{"compound": "gas-phase reaction BH2(NEt2) → BH2(NHEt) + C2H4", "method": "ωB97M-V//PBE0-D3(BJ)", "remark": "not checked against measurements", "reaction enthalpy at 298 K [kJ/mol]": 77.8, "Gibbs energy of reaction at 298 K and 1 bar [kJ/mol]": 27, "Gibbs energy of reaction at 500 K and 1 bar [kJ/mol]": -8, "Gibbs energy of reaction at 700 K and 1 bar [kJ/mol]": -42}
{"compound": "an isolated pair of neutral Br and Pb atoms", "system": "lowest electronic state found, spin-unrestricted", "method": "scalar-relativistic Hartree-Fock", "remark": "unlike r2SCAN's", "net number of unpaired spins (0.4 Å apart)": 5}
{"compound": "Al-Y compound Al3Y", "space_group": "P63/mmc", "system": "Va_Al defect", "method": "r2SCAN + transition-state theory with r2SCAN vibrations", "remark": "this method missed its lab check on diffusion in compounds", "log10 of the defect's own diffusion coefficient in cm²/s at 300 °C (along c)": -9.8}
{"compound": "gaseous GeF(NH2)", "system": "name: amidofluorogermanium", "method": "ωB97M-V//ωB97X-D3(BJ)", "change in the cation's energy on relaxing from the neutral's geometry [eV]": -0.73}
{"compound": "NH2/NH-terminated β-Si3N4(0001) with 6.0 NH2 nm⁻² and 6.0 NH nm⁻²", "system": "N atom (in CH5InN; bonded to 2 H and In; accepting 2 H bonds from N) of the adsorbed product of the step N-InMe2* + NH3 → N-InMe(NH2)* + CH4 (earlier: InMe3 binds at N-H and loses Me as CH4), coverage 0.67 per nm²", "method": "PBEsol ΔSCF on r2SCAN+rVV10 geometries", "remark": "its lab check passed, but had no case like this; the product may have lower forms", "core-level N 1s binding energy (from the vacuum level of the adsorbate-free surface, calibrated to one measured line) [eV]": 401.73, "core-level N 1s binding-energy shift (relative to the substrate's own line) [eV]": 1.17}
{"compound": "bare (0001) face of ruthenium", "system": "reaction RuO4 → RuO3* + O* at a full inhibitor layer of methanethiol (bound by MeSH → CH3S* + ½ H2; 6.3 per nm²), less one molecule per cell,, 1.57 nm² cell", "method": "r2SCAN+rVV10", "remark": "not checked against measurements; the inhibitors move aside, over an unknown barrier", "reaction energy (from the separated reactants to the adsorbed products) [eV]": -4.94}
{"compound": "the reaction CH3CH2CH2* → CH3CHCH2* + H* on Si-terminated tetragonal WSi2(112)", "method": "RPBE//rev-vdW-DF2", "remark": "the barrier may be too low, as DFT didn't follow the whole path", "activation barrier from the adsorbed reactant [eV]": 1.90}
{"compound": "Ti-Al compound TiAl", "space_group": "P4/mmm", "system": "slip by 1/6[11-2] on the (111) plane, under 2% tensile biaxial strain in the plane", "method": "RPBE on r2SCAN geometries", "remark": "not checked against measurements", "unstable stacking fault energy (relaxed only along the normal) [mJ/m²]": 334, "fault energy after the whole slip (relaxed only along the normal) [mJ/m²]": 173}
{"compound": "single Cu interstitial in amorphous sp² BN", "system": "mean over cells' lowest sites", "method": "HSE06 on r2SCAN geometries", "remark": "not checked against measurements; the glass is a bond-switching model; the guest binds to a flaw of the glass in some cells; a charge between them is left out, as it didn't stay on the guest", "transition level above valence band (+1/-1) [eV]": 2.30}
{"compound": "Rh", "space_group": "Fm-3m", "system": "Nb substituting for Rh at the unstable stacking fault for 1/6[11-2] slip on (111)", "method": "r2SCAN", "Bader charge of Nb (on the site nearest the fault plane) [e]": 1.50, "distance from Nb to its nearest atom (on the site nearest the fault plane) [Å]": 2.63, "Bader charge of Nb (far from the fault) [e]": 1.51, "distance from Nb to its nearest atom (far from the fault) [Å]": 2.682, "relaxation volume (far from the fault) [Å³]": 3.4}
{"compound": "reaction MoH2Cp2(g) + 10 NH3(g) → Mo(s) + 10 HCN(g) + 16 H2(g)", "method": "rev-vdW-DF2", "remark": "this method missed its lab check, putting depositions too far uphill", "electronic reaction energy [eV]": 20.32, "reaction free energy with each gas at 1 bar (200 °C) [eV]": 7.10, "reaction free energy with each gas at 1 bar (300 °C) [eV]": 5.08, "reaction free energy with each gas at 1 bar (400 °C) [eV]": 3.02}
{"compound": "initially bare Cu(110), after adsorbing 2.8 I per nm²", "system": "removal of one surface atom as CuI(g), 0.72 nm² cell", "method": "rev-vdW-DF2//r2SCAN+rVV10", "remark": "not checked against measurements; an upper bound", "removal energy (at the easiest site found, with any ligands taken from the surface) [eV]": 3.96}
{"compound": "H interstitial in 4:2:3 (In:Ga:Zn) amorphous In-Ga-Zn oxide", "system": "168-atom sample no. 2", "method": "DD-PBE0", "remark": "a learned potential made the glass; not checked against measurements", "transition level below conduction band (+1/-1, between each charge's most stable site, counting only the hydride at -1) [eV]": -0.58, "transition level below conduction band (+1/-1, between each charge's most stable site) [eV]": -0.49}
{"compound": "zinc interstitial in amorphous TiO2", "system": "charge +2, mean over cells", "method": "r2SCAN", "remark": "a learned potential made the glass", "Bader charge of Zn (at the start of migration) [e]": 1.40, "net spin moment (at the start of migration) [μB]": 0, "distance from Zn to its nearest atom (at the start of migration) [Å]": 1.98, "strain energy of the glass (at the start of migration) [eV]": 1.64}
{"compound": "SiF2⁺ + SiH3O + 2e⁻ channel in electron ionization of gas-phase SiF2(OSiH3)", "method": "ωB97M-V//ωB97X-D3(BJ)", "remark": "not checked against measurements", "thermochemical threshold energy at 0 K [eV]": 14.18}
{"compound": "beta-Ga2O3", "system": "Hg_Ga defect, in its lowest form at each charge", "method": "HSE06", "remark": "the supercell may bias an open shell's anisotropy; not checked against measurements", "change in formation energy at a hydrostatic volume change of -1.5% (charge 0) [meV]": 192, "change in formation energy at a hydrostatic volume change of +1.5% (charge 0) [meV]": -188, "change in formation energy at -2% biaxial strain in the (001) plane (charge 0) [meV]": 376, "change in formation energy at +2% biaxial strain in the (001) plane (charge 0) [meV]": -395, "change in formation energy at -1% strain under uniaxial stress along [100] (charge 0) [meV]": 16, "change in formation energy at +1% strain under uniaxial stress along [100] (charge 0) [meV]": -18}
{"compound": "hydroxylated m-ZrO2(-111) slab with 4.5 bridge-bonded OH per nm² of surface", "system": "O atom (in C9H17N2O3Zr; bonded to O and C; one of 2 alike) of the adsorbed product of the step O-Zr(C5H5)(NMe2)2* + O3 → O-Zr(NMe2)2(C5H5O3)* (earlier: ZrCp(NMe2)3 binds at O-H and loses NMe2 as HNMe2), coverage 0.75 per nm²", "method": "HSE06 ΔSCF on r2SCAN+rVV10 geometries", "remark": "not checked against measurements; the product may have lower forms; less sure, as electrons probably drifted into a level that the hole pulls down", "core-level O 1s binding-energy shift (relative to O bonded to O in gaseous O3) [eV]": -3.55}
{"compound": "initially clean Si(100)-p(2×2) (asymmetric dimers) with 1.7 HBr/nm² added", "system": "recoil ejection of Br from the surface, kick along the outward normal to the Br atom, which has 1 Br-Si bond to the surface and is outermost, 1.18 nm² cell at 0 K", "method": "r2SCAN", "length of its Br-Si bond to the surface (before the kick) [Å]": 2.25, "Bader charge of the kicked Br (before the kick) [e]": -0.67}
{"compound": "the gas-phase dissociative electron attachment e⁻ + Si2H3 → SiH2Si⁻ + H", "system": "parent molecule: disilenyl radical", "method": "r2SCAN-D4//ωB97X-D3(BJ)", "remark": "not checked against measurements", "thermochemical threshold energy at 0 K [eV]": 0.86}
{"compound": "freestanding rutile-type TiO2 (P42/mnm) nanosheet with (001) faces and a thickness of 10 cation layers", "system": "2×2 cell, with 4 HCl taken up on each face per 84 Å² cell", "method": "one-shot HSE06 on r2SCAN+rVV10 orbitals and geometries", "remark": "not checked against measurements; sensitive to the arrangement of H", "change in ionisation energy from the bare film (from the bulk band edge, mean of both faces) [eV]": 2.05}
{"compound": "vitreous SiO2", "system": "reaction Si-O + CH3OH → Si-OCH3 + H-O of one molecule with one Si-O bond, at one 1.63 Å bond picked for a low transition state, with the attacked Si bonded to 4 O, and the leaving O to 2 Si at an angle of 125° to the bond", "method": "PBE0-D3(BJ) on r2SCAN+rVV10 geometries", "remark": "not checked against measurements; a learned potential made the glass", "energy of the molecule beside the bond before it reacts (relative to the free gas and the empty glass) [eV]": -0.18}
{"compound": "ordered InAs0.25P0.75", "space_group": "P-43m", "system": "Ru_i defect, an ordered alloy", "method": "HSE06", "remark": "a lower state may be missing; less sure for a partly filled d or f shell; a charge may not be stable; this method missed its lab check", "transition level above valence band (+2/+1) [eV]": 0.23, "transition level below conduction band (+2/+1) [eV]": 0.91}
{"compound": "Ir single atom + V_S(top) in free-standing 1H-TaS2 monolayer", "method": "r2SCAN+rVV10 on rev-vdW-DF2 geometries", "remark": "this method missed its lab check; noisy, as this method makes the sheet falsely magnetic", "binding energy (at its deepest site, against the free atom, positive if bound) [eV]": 6.66, "energy relative to the free atom (at the transition state for passing through) [eV]": -4.11, "energy relative to an adatom on the pristine sheet (at its deepest site) [eV]": -1.51, "energy relative to an adatom on the pristine sheet (at the transition state for passing through) [eV]": 1.04}
{"compound": "one H atom captured in an O vacancy in a-InGaZnO_x (In:Ga:Zn = 2:1:3)", "system": "charge -1, with H bonded to Zn at 1.54 Å, In at 2.20 Å, and 2.34 Å from the nearest O", "method": "r2SCAN", "remark": "a learned potential made the glass; this method's wavenumbers just missed their lab check", "highest harmonic wavenumber of H [cm-1]": 1831, "Bader charge of H [e]": -0.41}
{"compound": "amorphous Al2O3 with 7.2×10¹⁴ OH/cm²", "system": "reaction GaMe3 → GaMe2* + Me* (GaMe3 = trimethylgallium), 1.11 nm² cell", "method": "rev-vdW-DF2//r2SCAN+rVV10", "remark": "not checked against measurements; one patch of a glass that a learned potential made; other bonds change too; the slab has a lower form", "reaction energy (from the separated reactants to the adsorbed products) [eV]": -0.51}
{"compound": "underdense amorphous InGaZnO4 of density 5.53 g/cm³", "system": "O atom (bonded to 2 Ga and 1 Zn at 1.86 to 1.96 Å), defect-free, quenched sample 6", "method": "r2SCAN", "remark": "such values missed their lab check; a learned potential made the glass", "quadrupole coupling C_Q of ¹⁷O [MHz]": 6.18, "field-gradient asymmetry η": 0.61}
{"compound": "GeH4 adsorption on fluorinated monoclinic HfO2(001), bridging F coverage 7.6 nm⁻²", "system": "coverage 0.95 per nm², intact", "method": "r2SCAN+rVV10", "remark": "one of several forms of this termination; the surface is metastable, as it has a lower form", "net Bader charge on the adsorbate [e]": 0.07, "vacuum level shift on adsorption [eV]": -0.46}
{"compound": "C2 adsorbed on Si-terminated hexagonal MoSi2(10-11)", "method": "rev-vdW-DF2", "shortest bond from adsorbate C to surface Si [Å]": 1.80, "shortest bond from adsorbate C to surface Mo [Å]": 2.18, "C-C bond length within the adsorbate [Å]": 1.34}
{"compound": "loss of C2H4* from Ir(C2H4)* to leave Ir* on the Si-terminated (011) facet of IrSi (axes chosen so that b < a < c)", "method": "harmonic transition-state theory on rev-vdW-DF2", "remark": "this method missed its lab check on barriers", "log10 of the forward rate constant in s⁻¹ (200 °C)": -0.9, "log10 of the forward rate constant in s⁻¹ (300 °C)": 1.5, "log10 of the forward rate constant in s⁻¹ (400 °C)": 3.3, "log10 of the backward rate constant in s⁻¹ (300 °C, per site at unit coverages)": 7.9}
{"compound": "antipolar Pbca HfO2 co-doped with 3.12% Gd on the cation sublattice and 1.56% F on the anion sublattice", "system": "stress-free, one quasi-random Hf31GdO63F cell", "method": "HSE06 on r2SCAN+rVV10 geometries", "remark": "not checked against measurements", "energy relative to the polar Pca21 phase [meV per formula unit]": -11.7}
{"compound": "intermediate in the gas-phase ligand-exchange reaction Nb(CH3O)5 + SiH2Cl2 → Nb(CH3O)4Cl + SiH2ClOCH3", "system": "singlet, with both the old and the new bonds", "method": "r2SCAN-D4//ωB97X-D3(BJ)", "remark": "not checked against measurements", "enthalpy at 298 K relative to the separated reactants [kJ/mol]": -36.5}
{"compound": "the gas-phase ion-pair formation e⁻ + Mo(O2CH) → Mo⁺ + O2CH⁻ + e⁻", "method": "B2GP-PLYP-D3(BJ)//ωB97X-D3(BJ)", "remark": "not checked against measurements", "thermochemical threshold energy at 0 K [eV]": 7.29}